First-principles data

With PBEsol, we obtain for LaYSbO₂ in I4mm a volume of 20.6 Å³ per atom. Calculations on Co₂ZnPb in Immm with PBEsol+DMFT yield a largest lasting moment of a d shell in the paramagnet of 0.346 μB, a largest instantaneous moment of a d shell of 1.388 μB and a mass enhancement of the quasiparticles of 1.766. Calculations on La2AsS in P4/mmm with r2SCAN yield a density of 5.782 g/cm³, a mean distance to the nearest neighbour of 3.021 Å, a lattice constant a of 4.277 Å, a lattice constant c of 6.043 Å and a mean distance from the S site to its 6 nearest neighbours of 3.023 Å. With r²SCAN+D3(BJ), we obtain for ordered Mg₀.₂Hg₀.₈S in I4̄m2 a hole mass (harmonic mean over directions) of 0.178 m_e. With mBEEF, we obtain for MgCdZn₂Se₄ in P4̄2m a calculated smallest direct gap of 2.049 eV. Calculations on In7N2P4As in R3m with GFN1-xTB (tight binding) yield a volume of 24.0 Å³ per atom. With AFQMC, we obtain for NaH2N in Pmmn a cohesive energy of 3.066 eV/atom. With r2SCAN, we obtain for Ba₂SrMg₂As₄ in C2/m a mean distance from Ba to its 6 nearest neighbours of 3.428 Å and a mean distance from Sr to its 6 nearest neighbours of 3.239 Å. Calculations on Rb₂Li₂PtO₄ in C2/m with PBEsol (remark: doubtful) yield a static dielectric constant of 10.6. Calculations on MgCdSeS in Pmm2 (-2.25% biaxial strain in the (001) plane) with r2SCAN yield an energy relative to the unstrained cell of 9.577 meV/atom and a mean in-plane stress, positive in tension of -3.425 GPa. With r2SCAN, we obtain for SrCF in C2/m a calculated band gap of 3.96 eV. With HSE06, we obtain for W₂MoPt in P4/mmm a density of states within about 0.2 eV of the Fermi level of 0.659 states/eV per atom. With PBEsol, we obtain for Al₃P₂As in I4̄m2 (at 1 GPa) a lowest optical phonon at the zone centre (negative if imaginary) of 99.37 cm⁻¹, a mean lattice thermal conductivity at 300 K of 42.33 W/(m K), a lattice thermal conductivity across the c axis at 300 K of 47.59 W/(m K) and a mean lattice thermal conductivity at 300 K with a single isotope of each element of 42.33 W/(m K). Calculations on Cs₂SeS₂ in Cmc2₁ with r2SCAN yield a lattice constant a of 7.793 Å, a lattice constant b of 11.19 Å, a lattice constant c of 8.206 Å, a density of 3.796 g/cm³, a mean distance to the nearest neighbour of 2.757 Å and a mean distance from Se to its 2 nearest neighbours of 2.232 Å. Calculations on TaZnAl₂ in I4̄m2 with PBEsol (remark: without LO-TO splitting) yield a highest zone-center phonon of 367 cm⁻¹. Calculations on MgPd2Sn in Fm-3m with HSE06 yield a formation energy of -0.85 eV per atom.